Computed values

monolayer In2S3 in the α-In2Se3 structure, at -1% biaxial strain, uniform polarization reversal at fixed lattice by r2SCAN+rVV10 (remark: not checked against measurements; rough) -> barrier out of a deeper well on the path 72 meV per 5-atom cell